Calculated properties

HSE06 hybrid DFT run on O vacancy near the interface of SiO2 on both polar faces of 4H-SiC, 1.7 Å into the amorphous SiO2 from interface 2, the C face, (000-1), of 4H-SiC against SiO2, at a site bonded to 2 Si (remark: one site in one model; this method missed its lab check) finished: effective correlation energy U (negative for negative-U behavior), charge state +1 = -0.02 eV, effective correlation energy U (negative for negative-U behavior), charge state 0 = 1.68 eV, effective correlation energy U (negative for negative-U behavior), charge state -1 = 0.92 eV